Simulation summary

Crystal	Case	Theory	Remark	Result
a free-standing (-101) film of 8 cation layers cut from monoclinic (P21/c) HfO2	with 5 H2O taken up on each face per 35 Å² cell	r2SCAN+rVV10	not checked against measurements	expansion (+) or contraction (−) of the 1–2 cation layer spacing relative to bulk (numbering starts at the outermost layer, both faces averaged) -4.6 %; expansion (+) or contraction (−) of the 2–3 cation layer spacing relative to bulk (numbering starts at the outermost layer, both faces averaged) 2.5 %; expansion (+) or contraction (−) of the 3–4 cation layer spacing relative to bulk (numbering starts at the outermost layer, both faces averaged) 0.3 %; expansion (+) or contraction (−) of the 4–5 cation layer spacing relative to bulk (numbering starts at the outermost layer, both faces averaged) -0.3 %
unsupported 5-cation-layer Hf₀.₅Zr₀.₅O₂ (211) slab cleaved from the antipolar Pbca phase	orientation referred to a 10.0 Å × 5.2 Å × 5.1 Å cell, cation planes alternately Hf and Zr, 4 surface O replaced 1:1 with NH per 90 Å² on each face	r2SCAN+rVV10	not checked against measurements; sensitive to the arrangement of H	percentage change from bulk in the separation of cation layers 1 and 2 (labelled from the surface whose vacuum level is higher) -0.4 %; percentage change from bulk in the separation of cation layers 2 and 3 (labelled from the surface whose vacuum level is higher) 0.2 %; percentage change from bulk in the separation of cation layers 3 and 4 (labelled from the surface whose vacuum level is higher) 0.2 %; percentage change from bulk in the separation of cation layers 4 and 5 (labelled from the surface whose vacuum level is higher) -0.3 %